RhIr2Te6 (space group C2/m) by DFT (LDA) -> density of states within about 0.2 eV of the Fermi level 0.240 states/eV per atom
TaAlN2 (space group P3m1), (11-20) surface plane, 9.3-Å-thick slab by AM05 -> density of states within about 0.2 eV of the Fermi level 0.149 states/eV per atom
Ti2Co2NiSi4 (space group P-3m1), (11-20) surface plane, 7.6-Å-thick slab by DFT (LDA) -> density of states within about 0.2 eV of the Fermi level 0.660 states/eV per atom
Pd2AgSn (space group Fm-3m), (1 1 0) surface plane, 9.0-Å-thick slab by DFT-HSE06 -> density of states within about 0.2 eV of the Fermi level 0.334 states/eV per atom
Hf2Ta3Si4 (space group P21/c), (100) surface, 12.8 Å film by HISS (remark: doubtful: the average over energy may be far from the value at the Fermi level itself, and can even change the other way) -> density of states within about 0.2 eV of the Fermi level 0.303 states/eV per atom
La3ZnIn2 (space group P4/mmm) by r2SCAN+rVV10+SOC -> density of states within about 0.2 eV of the Fermi level 0.794 states/eV per atom
VSiTe (space group P4/nmm), 2D sheet, 1 ML by DFT-r2SCAN -> density of states within about 0.2 eV of the Fermi level 0.560 states/eV per atom
MgIn6Sn2 (space group P-3m1) by mTASK (remark: doubtful) -> density of states within about 0.2 eV of the Fermi level 0.345 states/eV per atom
Au3Cu2 (space group Immm), (0 0 1) surface plane, 7.5-Å-thick slab by DFT-r2SCAN -> density of states within about 0.2 eV of the Fermi level 0.279 states/eV per atom
YNiZn3 (space group P21/m) by DFT-r2SCAN -> density of states within about 0.2 eV of the Fermi level 0.596 states/eV per atom, shear modulus (Hill average) 28.93 GPa, Young's modulus (Hill average) 78.30 GPa, Poisson's ratio (Hill average) 0.353, longitudinal speed of sound in a polycrystal 4.318 km/s, transverse speed of sound in a polycrystal 2.058 km/s
Hf4VC5 (space group I4/mmm), (0 0 1) surface plane, 11.2-Å-thick slab by vdW-DF3-opt2 -> density of states within about 0.2 eV of the Fermi level 0.284 states/eV per atom
MgHf2C (space group R-3m), (11-20) surface plane, 8.1-Å-thick slab by DFT-HSE06 -> density of states within about 0.2 eV of the Fermi level 0.652 states/eV per atom
La3NTeSe (space group P21/m), (0 1 0) surface plane, 8.4-Å-thick slab by DFT-r2SCAN -> density of states within about 0.2 eV of the Fermi level 0.714 states/eV per atom
CaAu4Ag2 (space group I4/mmm) by rev-vdW-DF2 -> density of states within about 0.2 eV of the Fermi level 0.323 states/eV per atom
USi3 (space group Pm-3m) by N12 -> density of states within about 0.2 eV of the Fermi level 0.818 states/eV per atom, mean Fermi velocity 3.945 10⁵ m/s
NbSiC2 (space group Pmn21), (1 0 0) surface plane, 4.8-Å-thick slab by DFT-r2SCAN -> density of states within about 0.2 eV of the Fermi level 0.210 states/eV per atom
Au2CuSn4 (space group C2/m), (0 0 1) surface plane, 17.6-Å-thick slab by HSE12 -> density of states within about 0.2 eV of the Fermi level 0.313 states/eV per atom
Y3AsS2 (space group P-3m1), (11-20) surface plane, 9.8-Å-thick slab by DFT-r2SCAN -> density of states within about 0.2 eV of the Fermi level 0.543 states/eV per atom
L12 Pd3Ag, (1 1 1) surface plane, 9.0-Å-thick slab by DFT-HSE06 -> density of states within about 0.2 eV of the Fermi level 0.711 states/eV per atom
ordered HfSb0.25As0.25P0.5 (space group P-6m2) by DFT-PBEsol -> density of states within about 0.2 eV of the Fermi level 0.206 states/eV per atom, shear modulus (Hill average) 80.53 GPa, Young's modulus (Hill average) 202.5 GPa, elastic constant C11 206.3 GPa, elastic constant C12 92.27 GPa, elastic constant C13 106.4 GPa
HfTiNiSi3 (space group Amm2), (0 1 0) surface plane, 3.7-Å-thick slab by DFT-PBEsol -> density of states within about 0.2 eV of the Fermi level 0.771 states/eV per atom, spin polarisation near the Fermi level 9.05 %, largest spin moment on one atom 0.797 μB
Y2ScRh3 (space group P4/mmm), (1 1 0) surface plane, 9.3-Å-thick slab by DFT-r2SCAN -> density of states within about 0.2 eV of the Fermi level 0.613 states/eV per atom
Sc3RhAl3Si2 (space group P-62m), (10-10) surface, 17.1 Å film by vdW-DF-cx -> density of states within about 0.2 eV of the Fermi level 0.379 states/eV per atom
Cu2InSn (space group Pmmn), (001) surface, 14.2 Å film by SOGGA -> density of states within about 0.2 eV of the Fermi level 0.381 states/eV per atom
Ti5Sb (space group Cmmm), (0 1 0) surface plane, 6.5-Å-thick slab by DFT-PBEsol -> density of states within about 0.2 eV of the Fermi level 2.101 states/eV per atom
YSc4 (space group I4/mmm), (110) surface, 9.3 Å film by DFT (LDA) -> density of states within about 0.2 eV of the Fermi level 2.577 states/eV per atom
rutile VO2 (space group P42/mnm), (1 0 1) surface plane, 11.9-Å-thick slab by DFT-r2SCAN -> density of states within about 0.2 eV of the Fermi level 0.318 states/eV per atom, spin polarisation near the Fermi level 100 %, largest spin moment on one atom 1.212 μB
RuIr4 (space group I4/m), (1 0 0) surface plane, 9.0-Å-thick slab by DFT-PBEsol -> density of states within about 0.2 eV of the Fermi level 1.215 states/eV per atom
TaMo2S6 (space group Cm) by DFT-PBEsol -> density of states within about 0.2 eV of the Fermi level 0.305 states/eV per atom
CaAu2AgZn2 (space group P-3m1) by SG4 -> density of states within about 0.2 eV of the Fermi level 0.359 states/eV per atom
Mg3Ga2Al (space group Ibam), (0 1 0) surface plane, 14.2-Å-thick slab by DFT-PBEsol (remark: doubtful) -> density of states within about 0.2 eV of the Fermi level 0.320 states/eV per atom
NbNiSi2 (space group P4/nmm), (1 0 0) surface plane, 5.3-Å-thick slab by DFT-r2SCAN -> density of states within about 0.2 eV of the Fermi level 0.771 states/eV per atom, largest spin moment on one atom 0.000 μB